olivine-type LiScGeO4(3 0 1) surface by DFT (r2SCAN) → surface energy 1.2 J/m2
Cs3GeTe3 (space group C2/c), (010) surface by r²SCAN+rVV10 → surface energy 0.3 J/m2
tetragonal Ag4SnSe5(1 1 0) surface (space group I4/m, tetragonal) by r²SCAN+rVV10 → surface energy 0.6 J/m2
monoclinic CsHgHF6(3 1 -1) surface (space group Cm, monoclinic) by DFT (r2SCAN) → surface energy 0.1 J/m2
tetragonal Li2CN2(1 0 0) surface (space group I4/mmm, tetragonal) by r²SCAN+rVV10 → surface energy 0.5 J/m2
tetragonal Mg3Zn12SiTe16(1 1 6) surface (space group I-4m2, tetragonal) by DFT (r2SCAN) → surface energy 0.4 J/m2
monoclinic Nb2SeF14(0 1 1) surface (space group P21/c, monoclinic) by r²SCAN+rVV10 → surface energy 0.2 J/m2
rhombohedral Ga2ZrI6(20-25) surface (space group R-3, rhombohedral) by r²SCAN+D4 → surface energy 0.1 J/m2
cubic ZrNi4In(3 3 1) surface (space group F-43m, cubic) by DFT (r2SCAN) → surface energy 2.0 J/m2
hexagonal Ti2IrAl3(11-20) surface (space group P63/mmc, hexagonal) by DFT (r2SCAN) → surface energy 1.8 J/m2
Mg2NbN3 (space group C2/c), (101) surface by DFT (r2SCAN) → surface energy 1.2 J/m2
tetragonal WNi6Zn(0 0 1) surface (space group P4/mmm, tetragonal), ISPIN = 1 by DFT (r2SCAN) → surface energy 2.2 J/m2
pyrochlore Lu2Zr2O7(3 3 1) surface (space group Fd-3m, cubic) by DFT (r2SCAN) (remark: perhaps lowered by a distortion) → surface energy 1.1 J/m2
monoclinic La5In2(3 1 -2) surface (space group C2/c, monoclinic) by DFT (r2SCAN) → surface energy 0.8 J/m2
Hf2Be2Ga (space group P4/mbm), (111) surface by DFT (r2SCAN) → surface energy 2.4 J/m2
monoclinic Bi7O5F11(0 1 0) surface (space group C2, monoclinic) by DFT (r2SCAN) → surface energy 0.4 J/m2